Simulation summary

formula & system & method & remark & A_iso(⁶⁹Ga) [MHz] & axial hyperfine coupling constant b of ⁶⁹Ga (with A∥ = a + 2b) [MHz] \\
\hline
GaN & V_N-As_N complex, charge 0, spin 1/2, about Cs symmetry, nucleus: Ga with 3 N at 1.95 to 1.97 Å and 1 Ga at 2.61 Å, 3.21 Å from the atom with the most spin & r²SCAN on HSE06 geometries & the isotropic part lacks core polarization; in a test radical the isotropic part was over 25% off the all-electron value & 464 & 26.5 \\